At the HSE06 level, RbCu$_3$O$_2$ (space group C2/m) (temperature: 300) shows a HSE06 κ$_{ph}$(300 K) along the crystallographic c axis from the Peierls–Boltzmann equation of 1.10 W/(m·K). At the HSE06 level, barium orthotitanate (Ba$_2$TiO$_4$) (space group Pnma) (temperature: 300) shows a HSE06 κ$_{ph}$(300 K) along the crystallographic c axis from the Peierls–Boltzmann equation of 2.13 W/(m·K). According to HSE06, ZnBe7O8 (space group P-4m2) (temperature: 300) has a HSE06 κ$_{ph}$(300 K) along the crystallographic c axis from the Peierls–Boltzmann equation of 20.36 W/(m·K). At the HSE06 level, K$_2$HgGeTe$_4$ (space group I$\bar{4}$2m) (temperature: 300) shows a HSE06 κ$_{ph}$(300 K) along the crystallographic c axis from the Peierls–Boltzmann equation of 1.04 W/(m·K). At the HSE06 level, antifluorite lithium telluride (temperature: 300, grain: 20) shows a HSE06 κ$_{ph}$(300 K) along the crystallographic c axis from the Peierls–Boltzmann equation of 8.77 W/(m·K). At the HSE06 level, BeCoAlO$_4$ (space group P4$_1$22) (temperature: 300) shows a HSE06 κ$_{ph}$(300 K) along the crystallographic c axis from the Peierls–Boltzmann equation of 46.80 W/(m·K). At the HSE06 level, Sn$_5$Ge (space group Ccce) (temperature: 300) shows a HSE06 κ$_{ph}$(300 K) along the crystallographic c axis from the Peierls–Boltzmann equation of 8.58 W/(m·K). According to HSE06, GaAlP$_2$ (space group P$\bar{4}$m2) (temperature: 300) has a HSE06 κ$_{ph}$(300 K) along the crystallographic c axis from the Peierls–Boltzmann equation of 45.14 W/(m·K). According to HSE06, LaZnSbO (space group P4/nmm) (temperature: 300) has a HSE06 κ$_{ph}$(300 K) along the crystallographic c axis from the Peierls–Boltzmann equation of 1.82 W/(m·K). According to HSE06, Ta$_2$TeO$_8$ (space group P2$_1$/c) (temperature: 300) has a HSE06 κ$_{ph}$(300 K) along the crystallographic c axis from the Peierls–Boltzmann equation of 16.34 W/(m·K). According to HSE06, Sc2RuGe (space group F-43m) (temperature: 300) has a HSE06 κ$_{ph}$(300 K) along the crystallographic c axis from the Peierls–Boltzmann equation of 1.75 W/(m·K) and a HSE06 isotope effect P = κ$_{pure}$/κ$_{nat}$ − 1 on the lattice thermal conductivity at room temperature of 0.4 %. According to HSE06, MgBe$_2$V$_2$O$_8$ (space group P$\bar{3}$) (temperature: 300) has a HSE06 κ$_{ph}$(300 K) along the crystallographic c axis from the Peierls–Boltzmann equation of 8.99 W/(m·K).